First-principles data

## (110)-oriented ordered In0.5Ga0.5P surface (Pmn21, #31), 3.6-Å-thick slab
PET-OMAD-S (machine-learned potential) results
surface formation energy: 0.78 J/m^2

## Hf4N3 (hafnium nitride) (R3m, #160), (11-20)-oriented surface, 6.4-Å-thick slab
MACE-MPA-0 (machine-learned potential) results
surface formation energy: 2.05 J/m^2

## (11-20)-oriented Hf2Zr2CN3 surface (P-3m1, #164), 4.7-Å-thick slab
DFT-LDA results
remark: doubtful: it includes the strain energy of another functional's geometry
surface formation energy: 3.34 J/m^2

## FeCoPtNi intermetallic (P4mm, #99), (110)-oriented surface, 3.7-Å-thick slab
DFT-LDA results
remark: doubtful
surface formation energy: 2.67 J/m^2

## (001)-oriented ordered Rb0.5Li0.5F surface (C2/c, #15), 11.6-Å-thick slab
DFT (PBE) results
remark: doubtful: it includes the strain energy of another functional's geometry
surface formation energy: 0.35 J/m^2

## diiron arsenide (Fe2As) (P4/nmm, #129), (001)-oriented surface, 5.8-Å-thick slab
revPBE results
remark: doubtful: it includes the strain energy of another functional's geometry
surface formation energy: 0.52 J/m^2

## strontium hydride (SrH2) (Fm-3m, #225), (110)-oriented surface, 8.3-Å-thick slab
PET-MAD-S 1.6 (machine-learned potential) results
surface formation energy: 0.60 J/m^2

## PbSnSe2 (lead tin selenide) (P4/nmm, #129), (100)-oriented surface, 8.7-Å-thick slab
DFT (PBE) results
surface formation energy: 0.20 J/m^2

## hafnium orthosilicate (HfSiO4) (Cmmm, #65), (010)-oriented surface, 9.7-Å-thick slab
PET-OMAD-S+D3(BJ) (machine-learned potential) results
surface formation energy: 1.96 J/m^2

## TiTaGe2Si2 (C2), (100) surface, 4.2 Å film
DFT (PBEsol) results
surface formation energy: 1.65 J/m^2

## (10-10)-oriented NiAs-type SnCu surface, 10.6-Å-thick slab
DFT-LDA results
surface formation energy: 1.06 J/m^2

## AlSb (F-43m), (110) surface, 11.0 Å film
DFT (r2SCAN) results
remark: doubtful: it includes the strain energy of another functional's geometry
surface formation energy: 0.65 J/m^2

## CoNiCu intermetallic (Imm2, #44), (010)-oriented surface, 5.4-Å-thick slab
PET-OMat-S (machine-learned potential) results
surface formation energy: 2.20 J/m^2

## (010)-oriented Bi2Sb2Se3Te3 surface (Cm, #8), 6.3-Å-thick slab
DFT (PBE) results
surface formation energy: 0.34 J/m^2

## Pt2Mo-type VNi2 (Immm), (010) surface, 7.1 Å film
DFT (PBEsol) results
remark: doubtful: it includes the strain energy of another functional's geometry
surface formation energy: 3.56 J/m^2

## (100)-oriented BiSbSe3 surface (Pnma, #62), 11.6-Å-thick slab
PBEsol+D3(BJ) results
remark: doubtful: it includes the strain energy of another functional's geometry
surface formation energy: 0.42 J/m^2